Calculated properties

low quartz (SiO2), H_i-C_Si complex, charge 0, spin 1/2, about C1 symmetry, nucleus: O with 1 C at 1.38 Å and 1 Si at 1.65 Å, 1.38 Å from the atom with the most spin / PBEsol on HSE06 geometries (remark: this charge is never the stable one) / isotropic ¹⁷O hyperfine constant A_iso -10.1 MHz / ¹⁷O anisotropic HFCC A_aniso (A∥ = A_iso + 2A_aniso) -15.5 MHz / ¹⁷O quadrupole coupling constant -8.63 MHz / spin density integrated over the atom's Voronoi cell 0.086 electrons